ωB97M-V//ωB97X-D3(BJ) gives the post-reactive complex in the gas-phase reaction of ScCl₃ with HBr to give ScBrCl₂ and HCl (singlet) (remark: not checked against measurements) a relative enthalpy ΔH at 298 K (isolated reactants taken as zero) of -58.1 kJ/mol.
r2SCAN+rVV10 predicts that AlN, layered hexagonal, buckling suppressed by constraint, cation-site dopants Mg (16.7%) and Si (16.7%) (clamped to the wurtzite phase's (0001) plane at +3% biaxial strain, one quasi-random Al32Mg8Si8N48 cell) (remark: not checked against measurements) has a relative energy (wurtzite film = 0) of 236.5 meV per formula unit.